First-principles data

formula; space group; system; functional; result
Ag3Au; -; film with its surfaces parallel to the (0001) planes, ≈10 Å thick, Ag → Mg substitution at the outermost Ag sites; PBE; "mean nearest-neighbour (NN) spacing 2.884 Å; distance between the outermost atomic planes 7.412 Å; nearest-neighbour separation between a substitutional atom and the host film 2.846 Å"
PtPdTe4; P21/c; (010) surface, 10.2 Å film; PBEsol; "mean nearest-neighbour (NN) spacing 2.674 Å; height difference between the highest and lowest nuclei in the film 8.370 Å; closest atom–atom distance 2.648 Å"
Ta3Hf; Cmmm; (010) slab, slab thickness = 9.5 Å; PBEsol; "mean nearest-neighbour (NN) spacing 2.801 Å; height difference between the highest and lowest nuclei in the film 7.620 Å; closest atom–atom distance 2.734 Å"
ZrNi; -; (001) film, about 8 Å thick, with Pt for the outermost Ni; PBE; "mean nearest-neighbour (NN) spacing 2.673 Å; distance between the outermost atomic planes 6.234 Å; nearest-neighbour separation between a substitutional atom and the host film 2.729 Å"
cadmium dichloride (CdCl2); R-3m; free-standing 2D crystal, 4L; PBE+D3(BJ); "mean nearest-neighbour (NN) spacing 2.657 Å; distance between the outermost atomic planes 20.51 Å; average spacing between adjacent layers 5.869 Å"
AlInSc2N4; R-3m; (11-20) slab, slab thickness = 4.7 Å; PBEsol; "mean nearest-neighbour (NN) spacing 2.042 Å; height difference between the highest and lowest nuclei in the film 3.457 Å; closest atom–atom distance 1.955 Å"
hcp elemental ruthenium; -; (10-10) slab, slab thickness = 11.6 Å; LDA; "mean nearest-neighbour (NN) spacing 2.597 Å; height difference between the highest and lowest nuclei in the film 9.840 Å; closest atom–atom distance 2.583 Å"
IrNa4O4; I4/m; (001) slab, slab thickness = 9.5 Å; PBE; "mean nearest-neighbour (NN) spacing 2.098 Å; height difference between the highest and lowest nuclei in the film 7.126 Å; closest atom–atom distance 1.938 Å"
Cu3InO2; R-3m; (0001) slab, slab thickness = 6.5 Å; PBEsol; "mean nearest-neighbour (NN) spacing 1.915 Å; height difference between the highest and lowest nuclei in the film 4.061 Å; closest atom–atom distance 1.824 Å"
SnSiO4; I4_1/amd; (110) slab, slab thickness = 7.0 Å; PBE; "mean nearest-neighbour (NN) spacing 1.742 Å; height difference between the highest and lowest nuclei in the film 6.636 Å; closest atom–atom distance 1.644 Å"
VTa2CN2; Amm2; (010) slab, slab thickness = 18.1 Å; PBE; "mean nearest-neighbour (NN) spacing 1.994 Å; height difference between the highest and lowest nuclei in the film 16.84 Å; closest atom–atom distance 1.878 Å"
PbWS4; I41/a; (001) surface, 7.8 Å film; PBEsol; "mean nearest-neighbour (NN) spacing 2.301 Å; height difference between the highest and lowest nuclei in the film 6.380 Å; closest atom–atom distance 2.179 Å"